Computed values

HfN(10-10) slab (P6_3/mmc, hexagonal), film thickness 10.8 Å by PBEsol => γ_surf 2.45 J/m^2
W3MoS8 (Cm, monoclinic), nanosheet, layer count 2 by LDA => electron effective mass 0.65 m_e
Y2CO (R-3m, rhombohedral), F_O, 1 in every 7 substituted by PBEsol => cell parameter a 3.500 Å, lattice constant c 16.95 Å, avg. dopant–NN distance (6 neighbors) 2.567 Å, change in average atomic volume 0.666 %
Ga6TeSe2S3, sheet by PBE (remark: doubtful) => electron affinity 4.29 eV
Hf3SSe2Te3 (P3m1, trigonal), Cl_Te (site 2 of 3), 8.33% Cl-doped by r²SCAN+D3(BJ) => electronic DOS in a window of about ±0.4 eV centered on the Fermi energy 0.244 states/eV per atom
rhombohedral CsGeBr3(11-20) slab, film thickness 12.0 Å by PBE => mean nearest-neighbour distance 2.796 Å, slab thickness between the outermost nuclei 11.26 Å, shortest interatomic contact 2.520 Å
Sr3As4(010) slab (Fdd2, orthorhombic), film thickness 4.4 Å by PBE+D3(BJ) => calculated band gap 1.10 eV
InSbSe3 (R3m, rhombohedral) by PBE+D3(BJ) => cell volume per atom 25.6 Å3/atom